Simulation summary

wz-CoO(0001) with 5.7 bridging OH nm⁻², as a model of the native oxide on cobalt, reaction Ru(PhEt)(Et-chd) → C16H21Ru* + H* (by C-H scission, and then H2O leaves to the gas, taking the surface's OH with it; Ru(PhEt)(Et-chd) = (1-ethyl-1,4-cyclohexadiene)(ethylbenzene)ruthenium), 1.40 nm² periodic slab, gas held at 10 Pa; transition-state theory on optB88-vdW//r2SCAN+rVV10 (remark: r2SCAN+rVV10 missed its lab check on sticking probabilities; a lower path may exist; an upper limit; crowded by its periodic images; this method nearly closes the oxide's gap; with estimated vibrations); base-10 logarithm of the per-site net rate in s⁻¹ at 150 °C, assuming no competing reactions: -4.1; base-10 logarithm of the per-site net rate in s⁻¹ at 250 °C, assuming no competing reactions: -3.4; base-10 logarithm of the per-site net rate in s⁻¹ at 350 °C, assuming no competing reactions: -3.0; base-10 logarithm of the per-site net rate in s⁻¹ at 450 °C, assuming no competing reactions: -2.6
hydroxylated m-ZrO2(-111) with 4.5 bridging OH/nm², reaction Ru(C6H6)(chd) → Ru(C6H6)* + chd (Ru(C6H6)(chd) = (benzene)(1,3-cyclohexadiene)ruthenium), simulation cell cross-section 1.33 nm²; r2SCAN+rVV10; Ru-O distance of the bond formed in the reaction, in the product geometry: 2.17 Å
hydroxyl-covered hexagonal La2O3(0001) (OH coverage 10.0 nm⁻²), reaction O-H* + Hf(NMe2)4 → O-Hf(NMe2)3* + HNMe2 (Hf(NMe2)4 = tetrakis(dimethylamido)hafnium) at a full inhibitor layer of butanethiol (bound by BuSH + OH* → C4H9S* + H2O; 5.8 per nm²), 1.20 nm² periodic slab, gas held at 10 Pa; transition-state theory on r2SCAN+rVV10 (remark: not checked against measurements; from a constrained structure, not a true saddle; the slab has a lower form; the surface has many forms, and lower ones may exist; with estimated vibrations); log10 of the forward prefactor in s⁻¹ at 250 °C, with the adsorbed state as the initial state: 7.2; log10(k/s⁻¹) from the adsorbed state at 250 °C: -95.7
clean tungsten (110) surface, reaction [C4H11O3Si]H* + Hf(NMe2)4 → [C4H11O3Si]Hf(NMe2)3* + HNMe2 (Hf(NMe2)4 = tetrakis(dimethylamido)hafnium) at a full inhibitor layer of butyltrihydroxysilane (bound by Si(nBu)(OH)3 → SiC4H11O3* + ½ H2; 5.4 per nm²), 1.48 nm² periodic slab, gas held at 10 Pa; transition-state theory on optB88-vdW//r2SCAN+rVV10 (remark: not checked against measurements; from a constrained structure, not a true saddle; with estimated vibrations); E_a(from adsorbed state, 250 °C) in the Arrhenius rate law: 3.67 eV; log10(k/s⁻¹) from the adsorbed state at 250 °C: -26.9; log10 γ (γ = reaction probability per collision) at 250 °C: -39.6
clean platinum (111) surface, reaction C2H3O2* + H2O → AcOH + OH* at a full inhibitor layer of acetic acid (bound by AcOH → C2H3O2* + ½ H2; 7.2 per nm²), simulation cell cross-section 1.67 nm²; r2SCAN+rVV10 (remark: this method missed its lab check on layers' densities and losses; a higher saddle may lie on the way; includes a rearrangement of the surface); reaction barrier from the adsorbed state: 0.81 eV
Cu2O(100) with 5.6 bridging OH per nm² (a model of copper's native oxide), carrying the product of O-H* + Mo(MeCp)(CO)2(NO) → O-Mo(CO)2(NO)* + MeCpH, reaction Mo(CO)2(NO)* + H2 → Mo(CO)(NO)(H2)* + CO, simulation cell cross-section 1.43 nm²; optB88-vdW//r2SCAN+rVV10 (remark: not checked against measurements; a higher saddle may lie on the way; the reference surface relaxed to a lower form; the surface rearranged as it relaxed); apparent activation energy relative to the separated reactants: 1.32 eV
amorphous HfO2 with 6.7 × 10¹⁴ F atoms/cm², reaction MoO2Cl2 → MoO2Cl* + Cl* (with one of the surface's O pulled off it and onto the Mo in the product's settled form), 1.19 nm² periodic slab, gas held at 10 Pa; transition-state theory on r2SCAN+rVV10 (remark: this method missed its lab check on sticking probabilities; one patch of a glass that a learned potential made; the slab has a lower form); log10(k_rev/s⁻¹) at 250 °C: 2.5
hydroxylated wz-ZnO(0001) slab with a bridging OH surface density of 5.6 nm⁻², reaction O-[C3H9Si]* + Hf(NMe2)4 → O-Hf(NMe2)3* + [C3H9Si]NMe2 (Hf(NMe2)4 = tetrakis(dimethylamido)hafnium) at a full inhibitor layer of (dimethylamino)trimethylsilane (bound by SiMe3(NMe2) + H* → SiC3H9* + C2H7N; 2.8 per nm²), less one molecule per cell,, 1.44 nm² periodic slab, gas held at 10 Pa; transition-state theory on r2SCAN+rVV10 (remark: not checked against measurements; an unconfirmed saddle; the polar slab has an unscreened field; with estimated vibrations); base-10 logarithm of the per-site net rate in s⁻¹ at 150 °C, assuming no competing reactions: -4.9; base-10 logarithm of the per-site net rate in s⁻¹ at 250 °C, assuming no competing reactions: -3.6; base-10 logarithm of the per-site net rate in s⁻¹ at 350 °C, assuming no competing reactions: -4.2
clean ruthenium (0001) surface, reaction HfCp2Me2 → C12H15Hf* + H* (by C-H scission; HfCp2Me2 = bis(cyclopentadienyl)dimethylhafnium) at a full inhibitor layer of butanethiol (bound by BuSH → C4H9S* + ½ H2; 5.7 per nm²), less one molecule per cell,, simulation cell cross-section 1.57 nm²; r2SCAN+rVV10 (remark: an unconfirmed saddle; the inhibitors move aside, over an unknown barrier); Bader net atomic charge of the reacting Ru at the saddle point: 0.12 e; Bader net atomic charge of the reacting C at the saddle point: -0.26 e; Bader net atomic charge of the reacting H at the saddle point: -0.03 e
clean copper (111) surface, reaction Mo(NtBu)2(NMe2)2 → C12H29MoN4* + H* (by C-H scission; Mo(NtBu)2(NMe2)2 = bis(tert-butylimido)bis(dimethylamido)molybdenum), 1.48 nm² periodic slab, gas held at 10 Pa; transition-state theory on r2SCAN+rVV10 (remark: this method missed its lab check on sticking probabilities; assumes that the H is carried off); base-10 logarithm of the per-site net rate in s⁻¹ at 150 °C, assuming no competing reactions: 2.1; base-10 logarithm of the per-site net rate in s⁻¹ at 250 °C, assuming no competing reactions: 3.8; base-10 logarithm of the per-site net rate in s⁻¹ at 350 °C, assuming no competing reactions: 2.8; base-10 logarithm of the per-site net rate in s⁻¹ at 450 °C, assuming no competing reactions: 1.8
clean tantalum (110) surface, reaction RuO4 → Ru* + O* + O* + O* + O* (in which further bonds part too), 1.23 nm² periodic slab, gas held at 10 Pa; transition-state theory on r2SCAN+rVV10 (remark: this method missed its lab check on sticking probabilities; a higher saddle may lie on the way; a lower, reacted state exists; a structure isn't fully relaxed; other bonds change too); log10(k_rev/s⁻¹) at 250 °C: -13.9; log10 γ (γ = reaction probability per collision) at 250 °C: 0.0
bare TiN(100), reaction Si2Cl6 → Si(SiCl3)Cl2* + Cl* at a full inhibitor layer of aniline (bound by aniline → C6H6N* + ½ H2; 4.5 per nm²), less one molecule per cell,, 1.78 nm² cell, gas at 10 Pa; transition-state theory on optB88-vdW//r2SCAN+rVV10 (remark: not checked against measurements; from a constrained structure, not a true saddle; the top may be a constrained point on the way into the layer; with estimated vibrations); E_a(from adsorbed state, 400 °C) in the Arrhenius rate law: 0.65 eV; log10(k/s⁻¹) from the adsorbed state at 400 °C: 7.3; log10(k_rev/s⁻¹) at 400 °C: 1.0; log10(r_fwd / s⁻¹) per site at 400 °C, reverse reaction neglected: -1.1
Cl/NH-terminated β-Si3N4(0001) (6.0 Cl nm⁻², 6.0 NH nm⁻²), tricarbonyl(trimethylenemethane)ruthenium adsorbed, 1.50 nm² periodic slab, gas held at 10 Pa; transition-state theory on ωB97M-V//r2SCAN+rVV10 (remark: not checked against measurements); log10 θ_eq of the intact molecule at 250 °C, neglecting reactions: -9.7
W native oxide, modeled as a-WO3 with 4.1 OH/nm², reaction MoCl5 → MoCl4* + Cl* at a full inhibitor layer of butylphosphonic acid (bound by BuPO3H2 + OH* → PC4H10O3* + H2O; 1.4 per nm²), 1.46 nm² periodic slab, gas held at 10 Pa; transition-state theory on rev-vdW-DF2//r2SCAN+rVV10 (remark: not checked against measurements; from a constrained structure, not a true saddle; one patch of a glass that a learned potential made; the top may be a constrained point on the way into the layer; with estimated vibrations); log10(k/s⁻¹) from the adsorbed state at 400 °C: 8.8
GaN(0001) with 3/4 ML OH and 1/4 ML H2O on the top-layer Ga atoms, reaction O-H* + Hf(NMe2)4 → O-Hf(NMe2)3* + HNMe2 (with further changes of bonds; Hf(NMe2)4 = tetrakis(dimethylamido)hafnium), simulation cell cross-section 1.05 nm²; HSE06-D3(BJ)//r2SCAN+rVV10 (remark: r2SCAN+rVV10 missed its lab check on barriers; a lower path may exist; a lower, reacted state exists; the polar slab has an unscreened field; the slab has a lower form); reaction barrier from the adsorbed state: 0.31 eV
clean CoSi2(111) terminated by a Si-Co-Si trilayer, tetrakis(dimethylamido)hafnium adsorbed on a full inhibitor layer of aniline (bound by aniline → C6H6N* + H*; 3.6 per nm²), simulation cell cross-section 1.10 nm²; r2SCAN+rVV10; shortest distance from the molecule's Hf to an inhibitor's C: 3.80 Å; height of the precursor's Hf relative to the undisturbed layer's topmost non-H atom: 2.6 Å; net Bader charge of the adsorbed molecule: 0.01 e